Simulation summary

formula	symmetry	system	method	remark	result
potassium peroxodisulfate(100) slab	P-1, triclinic	outermost layer K, subsurface O	r²SCAN	-	outward relaxation of surface K atoms relative to the slab center -0.49 Å
Bi₄As₂Se₃	P-3m1, trigonal	-	r2SCAN+rVV10	-	NN Bi–Se separation 2.85 Å; NN Bi–As separation 2.88 Å
gallium mononitride	-	Co interstitial migration, q=+1, unpaired electrons: 2	RPA+ on r2SCAN's orbitals	this method missed its lab check	(0 0 1) in-plane migration barrier 1.18 eV
PbZrO₄	I4₁/a, tetragonal	O vacancy	DD-RSH-CAM	further charges may be stable	transition level (+2/0) above E_v 2.44 eV; transition level (+2/0) below E_c 1.10 eV